Simulation summary

crystal & symmetry & functional & computed band gap [eV] \\
\hline
Mg$_2$Cs$_2$Te$_3$ & C2/m & HSE & 2.53 \\